formula, system, method, remark, result
"indium gallium oxide (amorphous, 2 In per 1 Ga)", "In atom (bonded to 6 O; 3.97 Å from the defect) at an O vacancy (charge +2; the missing O was bonded to 2 In and 2 Ga; nearest metals In at 2.1 Å, Ga at 2.2 Å, In at 2.2 Å, Ga at 2.5 Å and Ga at 3.7 Å)", HSE06 on r²SCAN geometries, "such values missed their lab check, which had only other elements; a learned potential made the glass", quadrupole coupling constant C_Q of ¹¹⁵In -160 MHz
amorphous-phase In2O3, "In atom (bonded to 6 O at 2.15 to 2.38 Å) (the higher in coupling of 2 such), pristine structure from quench run 5", r²SCAN with semicore states, "such values missed their lab check, which had only other elements; a learned potential made the glass", quadrupole coupling constant C_Q of ¹¹⁵In 173 MHz
"indium zinc oxide (amorphous, 2 In per 1 Zn)", "In atom (bonded to 5 O at 2.04 to 2.22 Å), pristine structure from quench run 8", LAK on r²SCAN geometries, "such values missed their lab check, which had only other elements; a learned potential made the glass; the sign means little, as η is near 1", quadrupole coupling constant C_Q of ¹¹⁵In 146 MHz
amorphous phase of In-Ga-Zn-O with 2:3:1 cation stoichiometry, "In atom (bonded to 5 O; to 6 O without the defect; 2.53 Å from the defect) at an O vacancy (charge +2; the missing O was bonded to 2 In and 2 Ga; nearest metals Ga at 2.2 Å, In at 2.4 Å, In at 2.5 Å, Ga at 3.0 Å and Ga at 3.3 Å)", r2SCAN meta-GGA, "such values missed their lab check, which had only other elements; a learned potential made the glass", quadrupole coupling constant C_Q of ¹¹⁵In 315 MHz; asymmetry parameter η of the electric field gradient tensor 0.26
amorphous phase of In-Ga-Zn-O with 10:1:1 cation stoichiometry, "In atom (bonded to 5 O at 2.07 to 2.28 Å), pristine structure from quench run 5", r²SCAN with semicore states, "such values missed their lab check, which had only other elements; a learned potential made the glass", quadrupole coupling constant C_Q of ¹¹⁵In 290 MHz
"indium gallium oxide (amorphous, 1 In per 2 Ga)", "In atom (bonded to 6 O; to 5 O without the defect; 3.14 Å from the defect) at an O vacancy (charge +2; the missing O was bonded to 2 In and 1 Ga; nearest metals In at 2.1 Å, Ga at 2.2 Å, In at 2.5 Å, In at 2.9 Å and In at 3.1 Å)", r2SCAN meta-GGA, "such values missed their lab check, which had only other elements; a learned potential made the glass; includes a lasting rearrangement of the glass", quadrupole coupling constant C_Q of ¹¹⁵In 164 MHz; asymmetry parameter η of the electric field gradient tensor 0.56
amorphous phase of In-Ga-Zn-O with 3:1:1 cation stoichiometry, "In atom (bonded to 6 O; 3.55 Å from the defect) at interstitial H (charge -1; as H on metal; nearest metals Zn at 1.6 Å, In at 2.0 Å, In at 2.7 Å, Ga at 3.1 Å and In at 3.4 Å)", r2SCAN meta-GGA, "such values missed their lab check, which had only other elements; a learned potential made the glass; usually not the lowest form at this charge", quadrupole coupling constant C_Q of ¹¹⁵In -198 MHz; asymmetry parameter η of the electric field gradient tensor 0.57
"indium zinc oxide (amorphous, 5 In per 1 Zn)", "In atom (bonded to 4 O at 2.03 to 2.14 Å), pristine structure from quench run 5", r²SCAN with semicore states, "such values missed their lab check, which had only other elements; a learned potential made the glass", quadrupole coupling constant C_Q of ¹¹⁵In 307 MHz
"indium gallium oxide (amorphous, 3 In per 1 Ga)", "In atom (bonded to 6 O at 2.10 to 2.39 Å), pristine structure from quench run 7", r²SCAN with semicore states, "such values missed their lab check, which had only other elements; a learned potential made the glass", quadrupole coupling constant C_Q of ¹¹⁵In -166 MHz
amorphous phase of In-Ga-Zn-O with 2:1:2 cation stoichiometry, "In atom (bonded to 4 O at 2.01 to 2.09 Å), pristine structure from quench run 7", LAK on r²SCAN geometries, "such values missed their lab check, which had only other elements; a learned potential made the glass; the sign means little, as η is near 1", quadrupole coupling constant C_Q of ¹¹⁵In 170 MHz
low-density a-InGaZnO4 (ρ = 4.75 g/cm³), "In atom (bonded to 5 O; 3.65 Å from the defect) at an O vacancy with one H 3.0 Å away (charge -1; as H on metal; the missing O was bonded to 2 In and 1 Zn; the metals nearest to the vacant site are In at 1.4 Å, In at 2.4 Å, Zn at 2.6 Å, Ga at 3.1 Å and In at 3.7 Å)", LAK on r²SCAN geometries, "such values missed their lab check, which had only other elements; a learned potential made the glass; metals trap two of the electrons, and in HSE06 such forms are almost never as stable as charge +1", quadrupole coupling constant C_Q of ¹¹⁵In 333 MHz
"indium gallium oxide (amorphous, 1 In per 1 Ga)", "In atom (bonded to 6 O; 3.73 Å from the defect) at an O vacancy holding one H (charge -1; as H on metal; the missing O was bonded to 3 In and 1 Ga; nearest metals Ga at 1.9 Å, In at 2.4 Å, In at 2.6 Å, In at 2.7 Å and In at 3.1 Å)", r2SCAN meta-GGA, "such values missed their lab check, which had only other elements; a learned potential made the glass; it may ionize in a larger cell; metals trap two of the electrons, and in HSE06 such forms are almost never as stable as charge +1; includes a lasting rearrangement of the glass", quadrupole coupling constant C_Q of ¹¹⁵In 233 MHz; asymmetry parameter η of the electric field gradient tensor 0.31
amorphous phase of In-Ga-Zn-O with 2:1:3 cation stoichiometry, "In atom (bonded to 5 O; to 6 O without the defect; 2.53 Å from the defect) at an O vacancy holding one H (charge -1; as H on metal; the missing O was bonded to 3 In and 1 Zn; nearest metals In at 2.0 Å, Zn at 2.4 Å, In at 2.4 Å, In at 2.5 Å and Zn at 2.9 Å)", LAK on r²SCAN geometries, "such values missed their lab check, which had only other elements; a learned potential made the glass; metals trap two of the electrons, and in HSE06 such forms are almost never as stable as charge +1; includes a lasting rearrangement of the glass", quadrupole coupling constant C_Q of ¹¹⁵In 170 MHz
amorphous phase of In-Ga-Zn-O with 3:2:1 cation stoichiometry, "In atom (bonded to 6 O; 3.42 Å from the defect) at an O vacancy holding two H (charge 0; as two H on metals; the missing O was bonded to 2 In and 2 Ga; nearest metals Ga at 1.6 Å, Ga at 1.9 Å, In at 2.9 Å, In at 3.4 Å and In at 3.5 Å)", r2SCAN meta-GGA, "such values missed their lab check, which had only other elements; a learned potential made the glass; includes a lasting rearrangement of the glass", quadrupole coupling constant C_Q of ¹¹⁵In -159 MHz; asymmetry parameter η of the electric field gradient tensor 0.54